At the harmonic transition-state theory on rev-vdW-DF2 level, SiCl3CH3* dissociation into SiCl2CH3* and Cl* on the Si-terminated C49-TiSi2(021) surface (a < c < b) (remark: this method missed its lab check on barriers) shows a 200 °C forward rate constant, log10(k/s⁻¹) of 4.6, a 300 °C forward rate constant, log10(k/s⁻¹) of 5.9, a 400 °C forward rate constant, log10(k/s⁻¹) of 6.8, a log10 of the backward rate constant in site⁻¹ s⁻¹ at 300 °C and unit coverages of -3.0 and a base-10 logarithm of the reactive sticking coefficient at 300 °C of -7.2.

According to harmonic transition-state theory on RPBE//rev-vdW-DF2, the reaction Ru(Me-amd)2(CO)2* → Ru(Me-amd)2(CO)* + CO* on Ru(0001) precovered with 12.6 Si per nm² (1.59 nm² cell, Me-amd: N,N'-dimethylacetamidinate) (remark: the surface itself rearranges; an adsorbed state may be short-lived; the layer has a lower arrangement that the search missed; the layer rearranges into a lower form than its reference; the search may have missed a lower arrangement of the layer; DFT didn't follow the whole path; may be too fast, as any rise to the separated fragments isn't counted; the reactant is unbound in this method, so this means little) has a 200 °C forward rate constant, log10(k/s⁻¹) of -7.0, a 300 °C forward rate constant, log10(k/s⁻¹) of -4.1 and a 400 °C forward rate constant, log10(k/s⁻¹) of -2.1.

According to harmonic transition-state theory on rev-vdW-DF2, the reaction Mo(PhMe)2* → Mo(cyclo[C(CH2)CHCHCHCHCH])(PhMe)* + H* on Mo(110) (remark: this method missed its lab check on barriers) has a 200 °C forward rate constant, log10(k/s⁻¹) of 9.7, a 300 °C forward rate constant, log10(k/s⁻¹) of 10.3, a 400 °C forward rate constant, log10(k/s⁻¹) of 10.8, a log10 of the backward rate constant in site⁻¹ s⁻¹ at 300 °C and unit coverages of -21.1 and a base-10 logarithm of the reactive sticking coefficient at 300 °C of 0.0.

At the harmonic transition-state theory on optB88-vdW//rev-vdW-DF2 level, the reaction CH3N(C)CH2CHCH2* + O* → CH3N(C)CH2CCH2* + OH* on Ni(111) (remark: the same calculation in rev-vdW-DF2 missed its lab check on barriers) shows a lg(kf/s⁻¹) at 200 °C, site-normalised, unit coverages of -0.3, a lg(kf/s⁻¹) at 300 °C, site-normalised, unit coverages of 2.1, a lg(kf/s⁻¹) at 400 °C, site-normalised, unit coverages of 3.8 and a log10 of the backward rate constant in site⁻¹ s⁻¹ at 300 °C and unit coverages of 4.5.

According to harmonic transition-state theory on r2SCAN+rVV10//rev-vdW-DF2, the reaction Mo((CH3)3CN)2(N(CH3)2)2(NH)* + H* → Mo((CH3)3CN)2(N(CH3)2)(NH)* + HN(CH3)2* on Mo/N-terminated β-Mo2N(001) (remark: the same calculation in rev-vdW-DF2 missed its lab check on barriers) has a lg(kf/s⁻¹) at 200 °C, site-normalised, unit coverages of -6.4, a lg(kf/s⁻¹) at 300 °C, site-normalised, unit coverages of -2.9 and a lg(kf/s⁻¹) at 400 °C, site-normalised, unit coverages of -0.4.

At the harmonic transition-state theory on RPBE//rev-vdW-DF2 level, the reaction Si3H8* → SiH3SiHSiH3* + H* on Si-terminated Mo3Si(110) (remark: it probably has a faster way to split) shows a 200 °C forward rate constant, log10(k/s⁻¹) of 7.9, a 300 °C forward rate constant, log10(k/s⁻¹) of 8.9, a 400 °C forward rate constant, log10(k/s⁻¹) of 9.6 and a base-10 logarithm of the reactive sticking coefficient at 300 °C of -2.1.

According to harmonic transition-state theory on RPBE//rev-vdW-DF2, CH3CCH(a) → CH2CCH(a) + H(a) on the (110) face of CsCl-prototype RuSi terminated by both Ru and Si has a 200 °C forward rate constant, log10(k/s⁻¹) of 3.7, a 300 °C forward rate constant, log10(k/s⁻¹) of 5.2, a 400 °C forward rate constant, log10(k/s⁻¹) of 6.2, a log10 of the backward rate constant in site⁻¹ s⁻¹ at 300 °C and unit coverages of 10.3 and a base-10 logarithm of the reactive sticking coefficient at 300 °C of -5.6.

According to harmonic transition-state theory on rev-vdW-DF2, dissociation of adsorbed SiClF2 into SiClF* and F* on Si-terminated Mo5Si3(110) (remark: this method missed its lab check on barriers) has a 200 °C forward rate constant, log10(k/s⁻¹) of 6.7, a 300 °C forward rate constant, log10(k/s⁻¹) of 7.8, a 400 °C forward rate constant, log10(k/s⁻¹) of 8.5 and a log10 of the backward rate constant in site⁻¹ s⁻¹ at 300 °C and unit coverages of 8.4.

According to harmonic transition-state theory on optB88-vdW//rev-vdW-DF2, the dissociation of Ta(NH3)Br5* into Ta(NH3)Br4* and Br* on N-terminated ε-TaN(10-11) (remark: the same calculation in rev-vdW-DF2 missed its lab check on barriers; the saddle is mainly another motion than the bond's breaking) has a 200 °C forward rate constant, log10(k/s⁻¹) of 11.6, a 300 °C forward rate constant, log10(k/s⁻¹) of 11.7, a 400 °C forward rate constant, log10(k/s⁻¹) of 11.7 and a log10 of the backward rate constant in site⁻¹ s⁻¹ at 300 °C and unit coverages of -18.1.

According to harmonic transition-state theory on RPBE//rev-vdW-DF2, CCCHCCC* → CCHCC* + C2* on Al/Ir-terminated IrAl(110) has a 200 °C forward rate constant, log10(k/s⁻¹) of -3.8, a 300 °C forward rate constant, log10(k/s⁻¹) of -0.9, a 400 °C forward rate constant, log10(k/s⁻¹) of 1.1 and a log10 of the backward rate constant in site⁻¹ s⁻¹ at 300 °C and unit coverages of 1.2.

At the harmonic transition-state theory on RPBE//rev-vdW-DF2 level, adsorbed WOCl4 + adsorbed H → adsorbed WOCl3 + adsorbed HCl on Si-terminated tetragonal WSi2(112) (remark: the saddle is only one stage's, and another may be higher; a lower path, on which other bonds change too, may exist; the barrier may be far too high, as the path may not begin at the reactant's lowest pose; DFT didn't follow the whole path) shows a lg(kf/s⁻¹) at 200 °C, site-normalised, unit coverages of -7.9, a lg(kf/s⁻¹) at 300 °C, site-normalised, unit coverages of -4.2 and a lg(kf/s⁻¹) at 400 °C, site-normalised, unit coverages of -1.6.

At the harmonic transition-state theory on r2SCAN+rVV10//rev-vdW-DF2 level, the reaction SiHI* → SiI* + H* on Si-terminated NiSi2(111) (remark: the same calculation in rev-vdW-DF2 missed its lab check on barriers) shows a 200 °C forward rate constant, log10(k/s⁻¹) of 10.2, a 300 °C forward rate constant, log10(k/s⁻¹) of 10.7, a 400 °C forward rate constant, log10(k/s⁻¹) of 11.0 and a log10 of the backward rate constant in site⁻¹ s⁻¹ at 300 °C and unit coverages of 8.5.